Simulation summary

Q: What does PBEsol on rescaled r2SCAN geometries (VASP) give for one Tl atom in place of Si at a (4,4) stacking fault (quadruple Shockley type) on the (0001) plane of SiC (P63mc, no. 186) (polytype 4H, Zhdanov numbers along the outward normal of the Si face, net charge -1) (remark: not checked against measurements; uncertain by about 0.01 eV from the potential step across the fault)?
A: The segregation energy (on the site nearest the fault plane, negative if bound, from the bulk's hexagonal site, from the side of the polar fault on which the guest's energy is lower) is 0.115 eV.

Task: estimate the LAK on r2SCAN geometries result for an In atom (bonded to 6 O; to 5 O without the defect; 3.84 Å from the defect) at an O vacancy holding one H (charge +1; as H on metal; the missing O was bonded to 4 In; nearest metals In at 2.2 Å, In at 2.2 Å, In at 2.4 Å, In at 2.6 Å and In at 3.6 Å) in In2O3 in the amorphous phase (remark: such values missed their lab check, which had only other elements; a learned potential made the glass; includes a lasting rearrangement of the glass; the sign means little, as η is near 1).
Answer: ¹¹⁵In nuclear quadrupole coupling constant (C_Q) 258 MHz

Q: What does DD-r2SCAN give for the Bi–vacancy pair (E center) (BiSi–VSi) in diamond cubic Si (Fd-3m, no. 227) (spin-polarized, total moment 2 μB at charge state +1 and 1 μB at charge state 0) (remark: the spin is unsure; may be a broken-symmetry spin state; such barriers missed their lab check, and real ones can be far lower)?
A: The classical hole capture barrier at charge 0 from the configuration coordinate diagram is 0.16 eV and the Marcus barrier for hole capture in charge state 0 is 0.02 eV.

Q: What does r²SCAN give for an Al–vacancy defect pair (AlSi–VO) in alpha-quartz SiO2 (lowest-energy configuration for each charge state) (remark: not checked against measurements)?
A: The lowest principal value of the force dipole tensor at defect charge q = +1, Fermi level at the top of the valence band (positive when it dilates the crystal) is -4.3 eV, the P_2 (principal elastic dipole components ordered P_1 ≤ P_2 ≤ P_3, positive = expansive), q = +1, E_F = E_VBM is 1.7 eV and the P_max(q = +1, E_F = E_VBM), largest eigenvalue of the elastic dipole tensor (positive = expansion) is 6.3 eV.